{"formula": "Na3AlF6 (sodium aluminum fluoride)", "sg": "P21/c, no. 14", "case": "on the r2SCAN structure", "xc": "RPA", "atomisation energy per atom [eV/atom]": 4.46}
{"formula": "tetragonal cadmium phosphide", "xc": "r²SCAN+rVV10", "atomisation energy per atom [eV/atom]": 2.34}
{"formula": "rock salt ytterbium monosulfide", "xc": "r2SCAN", "atomisation energy per atom [eV/atom]": 4.96, "experiment": "cohesive energy 199.4 kcal/mol, or 4.323 eV per atom (mass spectrometry)"}
{"formula": "sillenite-type Bi12GeO20", "xc": "r2SCAN", "atomisation energy per atom [eV/atom]": 4.00}
{"formula": "zinc blende copper(I) chloride", "sg": "F-43m, no. 216", "xc": "r2SCAN", "atomisation energy per atom [eV/atom]": 3.15, "experiment": "cohesive energy 142.7 kcal/mol"}
{"formula": "pyrite iron(II) disulfide", "xc": "r²SCAN+rVV10", "atomisation energy per atom [eV/atom]": 4.26, "experiment": "cohesive energy 1152.1 kJ/mol (standard enthalpy of atomisation at 298 K)"}
{"formula": "B20 rhenium monosilicide", "xc": "r²SCAN+rVV10", "atomisation energy per atom [eV/atom]": 6.71}
{"formula": "spinel manganese thiochromite", "sg": "Fd-3m, no. 227", "xc": "r²SCAN+rVV10", "atomisation energy per atom [eV/atom]": 4.44}
{"formula": "α-diniobium carbide", "sg": "Pnma, no. 62", "xc": "r2SCAN", "atomisation energy per atom [eV/atom]": 7.40, "experiment": "Nb2C (hexagonal, P63/mmc): cohesive energy 8.1 eV per atom (atomization energy from thermochemical data at 298 K)"}
{"formula": "Ba(IO3)2·H2O", "sg": "C2/c, no. 15", "xc": "r2SCAN", "atomisation energy per atom [eV/atom]": 3.55}
{"formula": "CaFe4Sb12", "sg": "Im-3, no. 204", "xc": "r²SCAN+rVV10", "atomisation energy per atom [eV/atom]": 3.36}
{"formula": "Bi2Hg3S2Cl8", "sg": "C2/m, no. 12", "xc": "r²SCAN+rVV10", "atomisation energy per atom [eV/atom]": 2.53}
{"formula": "In6S7 (hexaindium heptasulfide)", "sg": "P21/m, no. 11", "xc": "r2SCAN", "atomisation energy per atom [eV/atom]": 3.39}
{"formula": "Na2SO3 (sodium sulfite)", "sg": "P-3, no. 147", "xc": "r²SCAN+rVV10", "atomisation energy per atom [eV/atom]": 4.17, "experiment": "cohesive energy 2364 kJ/mol (enthalpy of atomisation at 298 K)"}
{"formula": "chalcostibite copper antimony disulfide", "xc": "r2SCAN", "atomisation energy per atom [eV/atom]": 3.41}
{"formula": "KEuPSe4", "sg": "P21/m", "xc": "r2SCAN", "atomisation energy per atom [eV/atom]": 3.52}